{"formula": "ferroelectric Pca2_1 HfO2(001) film sandwiched between W(110) electrodes under short-circuit conditions", "case": "8 cation planes thick, bcc W strained to fit the film, abrupt single-domain model, polarization counted from cubic fluorite, with 1 O added for each outermost cation at its top interface, at the top electrode", "xc": "TASK on r²SCAN+rVV10 geometries", "remark": "the same calculation in r2SCAN+rVV10 missed its lab check; includes any change in the interface's bonding", "change in electron Schottky barrier height on polarization reversal (P away from minus toward the electrode) [eV]": 0.46}
{"formula": "short-circuited WSi2/o-Hf0.5Zr0.5O2/WSi2 heterostructure (polar Pca2_1 phase, Si-terminated electrodes, all layers (001)-oriented)", "case": "8 cation planes thick, ordered alloy, tetragonal WSi2 strained to fit the film, abrupt single-domain model, polarization counted from cubic fluorite", "xc": "PBEsol with a finer k-mesh on r²SCAN+rVV10 geometries", "remark": "the same calculation in r2SCAN+rVV10 missed its lab check; includes any change in the interface's bonding", "change in electron Schottky barrier height on polarization reversal (P away from minus toward the electrode) [eV]": -0.79}
{"formula": "shorted metal-ferroelectric-metal structure of Pca2_1 Hf0.5Zr0.5O2(001) with O-terminated RuO2(100) as top and bottom electrodes", "case": "10 cation planes thick, ordered alloy, rutile RuO2 strained to fit the film, abrupt single-domain model, polarization counted from cubic fluorite", "xc": "PBEsol with a finer k-mesh on r²SCAN+rVV10 geometries", "remark": "the same calculation in r2SCAN+rVV10 missed its lab check; sensitive to spin; includes any change in the interface's bonding", "change in electron Schottky barrier height on polarization reversal (P away from minus toward the electrode) [eV]": 1.47}
{"formula": "(001)-oriented SrRuO3/P4mm-PbTiO3/SrRuO3 heterostructure with RuO2-terminated electrodes under short-circuit boundary conditions", "case": "17 cation planes thick, ending in PbO, cubic perovskite SrRuO3 strained to fit the film, abrupt single-domain model, with Ca in place of all the outermost cations at its top interface, at the top electrode", "xc": "PBEsol on r²SCAN+rVV10 geometries", "remark": "the same calculation in r2SCAN+rVV10 missed its lab check; sensitive to spin; a band edge is near the Fermi level in r2SCAN+rVV10, so carriers may spill into the film; includes any change in the interface's bonding", "change in electron Schottky barrier height on polarization reversal (P away from minus toward the electrode) [eV]": 1.32}
{"formula": "ferroelectric Pca2_1 Hf0.5Zr0.5O2(001) film sandwiched between W(110) electrodes under short-circuit conditions", "case": "8 cation planes thick, ordered alloy, bcc W strained to fit the film, abrupt single-domain model, polarization counted from cubic fluorite, with 1/2 O added and 1/2 H added for each outermost cation at its top interface, at the bottom electrode", "xc": "PBEsol with a finer k-mesh on r²SCAN+rVV10 geometries", "remark": "the same calculation in r2SCAN+rVV10 missed its lab check; includes any change in the interface's bonding", "change in electron Schottky barrier height on polarization reversal (P away from minus toward the electrode) [eV]": -0.45}
{"formula": "shorted metal-ferroelectric-metal structure of Pca2_1 ZrO2(001) with Ti-terminated TiN(111) as top and bottom electrodes", "case": "8 cation planes thick, rock-salt TiN strained to fit the film, abrupt single-domain model, polarization counted from cubic fluorite, with 1/2 H added for each outermost cation at its top interface, at the top electrode", "xc": "RPBE on r²SCAN+rVV10 geometries", "remark": "the same calculation in r2SCAN+rVV10 missed its lab check; a band edge is near the Fermi level in r2SCAN+rVV10, so carriers may spill into the film; electrons in the film probably pin an interface's barrier; includes any change in the interface's bonding", "change in electron Schottky barrier height on polarization reversal (P away from minus toward the electrode) [eV]": 0.07}
{"formula": "wurtzite ZnO(0001) thin film sandwiched between RhAl(110) electrodes under short-circuit conditions", "case": "monodomain ferroelectric 8 cation layers thick, CsCl-type RhAl constrained to its in-plane lattice, abrupt interfaces", "xc": "PBEsol on r²SCAN+rVV10 geometries", "remark": "the same calculation in r2SCAN+rVV10 missed its lab check; the electrode is strained by up to 6.0%; carriers spilled into the film in r2SCAN+rVV10, so barriers and fields reflect a pinned band edge, not the interface; includes any change in the interface's bonding", "change in electron Schottky barrier height on polarization reversal (P away from minus toward the electrode) [eV]": -1.01}
{"formula": "ferroelectric Pca2_1 Hf0.5Zr0.5O2(001) film sandwiched between Mo(110) electrodes under short-circuit conditions", "case": "8 cation planes thick, ordered alloy, bcc Mo strained to fit the film, abrupt single-domain model, polarization counted from cubic fluorite, with 1 O removed for each outermost cation at its top interface, at the top electrode", "xc": "RPBE on r²SCAN+rVV10 geometries", "remark": "the same calculation in r2SCAN+rVV10 missed its lab check; includes any change in the interface's bonding", "change in electron Schottky barrier height on polarization reversal (P away from minus toward the electrode) [eV]": 0.77}
{"formula": "shorted capacitor of polar (Pca21) Hf0.5Zr0.5O2 (001) on Ti-ended TiN(111) and under Ta-ended TaN(111)", "case": "8 cation planes thick, ordered alloy, rock-salt TiN and rock-salt TaN strained to fit the film, abrupt single-domain model, polarization counted from cubic fluorite, at the bottom electrode", "xc": "spin-polarized r²SCAN+rVV10 on geometries relaxed without spin", "remark": "the same calculation in r2SCAN+rVV10 missed its lab check; an electrode reconstructed; includes any change in the interface's bonding", "change in electron Schottky barrier height on polarization reversal (P away from minus toward the electrode) [eV]": 0.68}
{"formula": "shorted capacitor of wurtzite AlN (0001) on Pt(111) and under Ti-ended TiN(111)", "case": "8 cation planes thick, fcc Pt and rock-salt TiN strained to fit the film, abrupt single-domain model, at the top electrode", "xc": "RPBE on r²SCAN+rVV10 geometries", "remark": "the same calculation in r2SCAN+rVV10 missed its lab check; an electrode reconstructed; includes any change in the interface's bonding", "change in electron Schottky barrier height on polarization reversal (P away from minus toward the electrode) [eV]": -0.37}
{"formula": "short-circuited Ir(111)/Hf0.5Zr0.5O2(111)/Ir(111) capacitor with the film in the ferroelectric Pca2_1 phase", "case": "6 cation planes thick, ordered alloy, fcc Ir strained to fit the film, abrupt single-domain model, polarization counted from cubic fluorite, with 1 O added for each outermost cation at its top interface, at the top electrode", "xc": "TASK on r²SCAN+rVV10 geometries", "remark": "the same calculation in r2SCAN+rVV10 missed its lab check; includes any change in the interface's bonding", "change in electron Schottky barrier height on polarization reversal (P away from minus toward the electrode) [eV]": 0.18}
{"formula": "Pca2_1 ZrO2(001) ferroelectric capacitor with RhAl(110) top and bottom electrodes in short circuit", "case": "thickness 8 cation planes, CsCl-structured RhAl strained in plane to the ferroelectric, atomically sharp interfaces, monodomain, polarization with respect to the cubic fluorite phase", "xc": "PBEsol on r²SCAN+rVV10 geometries", "remark": "the same calculation in r2SCAN+rVV10 missed its lab check; includes any change in the interface's bonding", "change in electron Schottky barrier height on polarization reversal (P away from minus toward the electrode) [eV]": -0.48}
{"formula": "a shorted capacitor of tetragonal (P4mm) PbZr0.5Ti0.5O3 (001) between V(001) electrodes", "case": "16 cation planes thick, ending in (Zr,Ti)O2 below and PbO above, ordered alloy, bcc V strained to fit the film, single domain, at the top electrode", "xc": "spin-polarized r²SCAN+rVV10 on geometries relaxed without spin", "remark": "the same calculation in r2SCAN+rVV10 missed its lab check; the electrode is strained by up to 5.3%; a band edge is near the Fermi level in r2SCAN+rVV10, so carriers may spill into the film; an interface reacted; carriers spilled into the film in r2SCAN+rVV10, so barriers and fields reflect a pinned band edge, not the interface; includes any change in the interface's bonding", "change in electron Schottky barrier height on polarization reversal (P away from minus toward the electrode) [eV]": 0.61}
{"formula": "a shorted capacitor of wurtzite GaN (0001) between SrO-ended SrVO3(001) electrodes", "case": "8 cation planes thick, cubic perovskite SrVO3 strained to fit the film, abrupt single-domain model", "xc": "spin-polarized r²SCAN+rVV10 on geometries relaxed without spin", "remark": "the same calculation in r2SCAN+rVV10 missed its lab check; an electrode reconstructed; sensitive to spin; carriers spilled into the film in r2SCAN+rVV10, so barriers and fields reflect a pinned band edge, not the interface; includes any change in the interface's bonding", "change in electron Schottky barrier height on polarization reversal (P away from minus toward the electrode) [eV]": 3.43}
{"formula": "shorted metal-ferroelectric-metal structure of Pca2_1 HfO2(001) with Hf-terminated HfN(111) as top and bottom electrodes", "case": "monodomain film of 8 cation layers, rocksalt HfN electrodes strained to the film lattice, sharp interfaces, P relative to cubic fluorite", "xc": "RPBE on r²SCAN+rVV10 geometries", "remark": "the same calculation in r2SCAN+rVV10 missed its lab check; the electrode is strained by up to 5.8%; includes any change in the interface's bonding", "change in electron Schottky barrier height on polarization reversal (P away from minus toward the electrode) [eV]": -0.71}
{"formula": "shorted metal/ferroelectric/metal capacitor with a tetragonal PbTiO3 (001) film (space group P4mm) between a SrO-ended SrRuO3(001) bottom contact and a Pd(001) top contact", "case": "17 cation planes thick, ending in TiO2, cubic perovskite SrRuO3 and fcc Pd strained to fit the film, abrupt single-domain model, at the top electrode", "xc": "RPBE on r²SCAN+rVV10 geometries", "remark": "the same calculation in r2SCAN+rVV10 missed its lab check; sensitive to spin; a band edge is near the Fermi level in r2SCAN+rVV10, so carriers may spill into the film; carriers spilled into the film in r2SCAN+rVV10, so barriers and fields reflect a pinned band edge, not the interface; includes any change in the interface's bonding", "change in electron Schottky barrier height on polarization reversal (P away from minus toward the electrode) [eV]": 0.86}